Computed values

rMGGAC gives Na2LiPSe4 [I-4] a hole mass (harmonic mean over directions) of 1.027 m_e. PBEsol+D3(BJ) predicts that chalcopyrite ZnSiSb2 has a hole mass (harmonic mean over directions) of 0.082 m_e. r2SCAN predicts that MgZn4SeS2Te2 [Cm] (remark: doubtful) has a hole mass (harmonic mean over directions) of 0.341 m_e. optB86b-vdW+U predicts that CdZn4Te5 [R3m] has a hole mass (harmonic mean over directions) of 0.288 m_e. r2SCAN gives Pb3Hg3S4Se2 [P3m1] a hole mass (harmonic mean over directions) of 0.215 m_e. mTASK gives NaTaO2 [P63/mmc] a hole mass (harmonic mean over directions) of 0.692 m_e. PBEsol gives InGa6P7 [R3m] a hole mass (harmonic mean over directions) of 0.297 m_e, a shear modulus (Hill average) of 48.57 GPa, a Young's modulus (Hill average) of 121.5 GPa, an elastic constant C11 of 153.2 GPa and an elastic constant C12 of 48.22 GPa. BLYP gives MgPb2SnSeS3 [Pm] a hole mass (harmonic mean over directions) of 0.372 m_e. LDA gives SbOCl2Br [C2/m] (remark: doubtful) a hole mass (harmonic mean over directions) of 1.959 m_e. PBEsol predicts that NbOClBr2 [C2] has a hole mass (harmonic mean over directions) of 2.092 m_e. mBJ predicts that PdPtS2 [I4122] has a hole mass (harmonic mean over directions) of 0.710 m_e. r2SCAN gives CsH2P [Cm] a hole mass (harmonic mean over directions) of 0.704 m_e. HISS predicts that Ta3Mn3Ir3Al2Tl [Imm2] has a hole mass (harmonic mean over directions) of 0.408 m_e and an energy of mixing from TaMnIrAl and TaMnIrTl in the F-43m structure of 9.005 meV/atom. rSCAN gives zirconium germanate [Cmmm] a hole mass (harmonic mean over directions) of 1.725 m_e. OFR2 gives InAlS2 [Ima2] a hole mass (harmonic mean over directions) of 0.526 m_e. PBEsol predicts that Cu2SnSiO6 [Pmm2] (remark: not the ground state) has a hole mass (harmonic mean over directions) of 1.629 m_e and a largest spin moment on one atom of 0.676 μB. r2SCAN gives Mg3Be3Se4Te2 [P3m1] a hole mass (harmonic mean over directions) of 0.488 m_e. vdW-DF-C09 gives GaVO4 [I-4] (remark: doubtful) a hole mass (harmonic mean over directions) of 4.073 m_e. PBEsol gives Rb2SrCdAs2 [P-4m2] a hole mass (harmonic mean over directions) of 0.882 m_e, a shear modulus (Hill average) of 12.83 GPa, a Young's modulus (Hill average) of 32.74 GPa, an elastic constant C11 of 47.15 GPa and an elastic constant C12 of 16.02 GPa. r2SCAN predicts that CsAlC2S3O3 [P1] (remark: doubtful) has a hole mass (harmonic mean over directions) of 1.232 m_e. PBEsol predicts that KTlHfF6 [P312] (remark: doubtful) has a hole mass (harmonic mean over directions) of 5.643 m_e. WC predicts that MgSnS2 [P3m1] has a hole mass (harmonic mean over directions) of 0.725 m_e. r2SCAN predicts that In2ScAlAs4 [R3m] has a hole mass (harmonic mean over directions) of 0.309 m_e. r2SCAN+D3(BJ)-ATM predicts that Ca2CdWO6 [R3] (remark: doubtful) has a hole mass (harmonic mean over directions) of 2.048 m_e.